Na2GeO3 (Cmc21), interstitial He; r2SCAN (remark: in a cell of 24 atoms); single-atom helium binding energy in the host: -0.49 eV; relaxation volume of one He interstitial: 3.5 Å^3
Al2Bi2KRu6Ti6 (Pmm2, #25), He_i center; r2SCAN; single-atom helium binding energy in the host: -0.56 eV; relaxation volume of one He interstitial: 16.1 Å^3; net spin moment change of the simulation cell after inserting one helium atom: 0.00 μ_B
Cu4Ni8Y5 (Imm2, #44), He_i center; r2SCAN (remark: in a cell of 17 atoms); single-atom helium binding energy in the host: -0.99 eV; relaxation volume of one He interstitial: 3.1 Å^3
rutile NbO2, He_i center; r2SCAN; single-atom helium binding energy in the host: -1.27 eV; relaxation volume of one He interstitial: 0.9 Å^3; net spin moment change of the simulation cell after inserting one helium atom: 0.00 μ_B
As2RbSi6TaTi3 (Amm2, #38), He_i center; r2SCAN; single-atom helium binding energy in the host: -0.79 eV; relaxation volume of one He interstitial: 6.1 Å^3; net spin moment change of the simulation cell after inserting one helium atom: 0.00 μ_B
Zr6AlC4 (Cmcm), interstitial He; r2SCAN (remark: in a cell of 44 atoms); single-atom helium binding energy in the host: -2.08 eV; relaxation volume of one He interstitial: 2.9 Å^3
COTi3 (C2/c, #15), He_i center; r2SCAN; single-atom helium binding energy in the host: -2.74 eV; relaxation volume of one He interstitial: 5.5 Å^3; net spin moment change of the simulation cell after inserting one helium atom: 0.00 μ_B
Al5PtTi (P4/mmm, #123), He_i center; r2SCAN (remark: in a cell of 14 atoms); single-atom helium binding energy in the host: -1.40 eV; relaxation volume of one He interstitial: 3.8 Å^3
rutile-type O2Zr, He_i center; r2SCAN (remark: in a cell of 12 atoms); single-atom helium binding energy in the host: -1.34 eV; relaxation volume of one He interstitial: 1.2 Å^3
S8Sc3Y4 (C2/m, #12), He_i center; r2SCAN; single-atom helium binding energy in the host: -0.31 eV; relaxation volume of one He interstitial: 2.5 Å^3; net spin moment change of the simulation cell after inserting one helium atom: 0.00 μ_B
Ge2S6Sc6V (Fm-3m, #225), He_i center; r2SCAN; single-atom helium binding energy in the host: -0.34 eV; relaxation volume of one He interstitial: 2.5 Å^3; net spin moment change of the simulation cell after inserting one helium atom: 0.00 μ_B
NSnZr3 (Cmcm, #63), He_i center; r2SCAN; single-atom helium binding energy in the host: -2.75 eV; relaxation volume of one He interstitial: 6.6 Å^3; net spin moment change of the simulation cell after inserting one helium atom: 0.00 μ_B